Calculated properties

According to HSE06 ΔSCF on r²SCAN+rVV10 geometries, a surface C atom (bonded to H and 3 C; 0.1 Å above the adsorbate-free surface's top heavy atom) beside reacted EtOH (split into C2H5O (on C) and H (on C)) on unpassivated diamond (100) 2×1 with symmetric dimers (coverage 0.99 × 10¹⁴ cm⁻²) (remark: other products may be lower) has a C 1s BE (vs. E<sub>vac</sub> of the adsorbate-free surface, one-point calibration to experiment) of 290.52 eV and a carbon 1s core-electron binding energy shift (ΔCEBE) from the same level in the substrate of -0.48 eV.
According to PBEsol ΔSCF on r²SCAN+rVV10 geometries, a C atom (bonded to 3 H and C; one of 2 alike) of intact adsorbed acetylacetone (enol) on bare Cu(100) (coverage 0.99 per nm²) (remark: its lab check passed, but had no case like this) has an E<sub>B</sub>(C 1s) (E<sub>F</sub> = 0, calibrated to one experimental line) of 284.62 eV.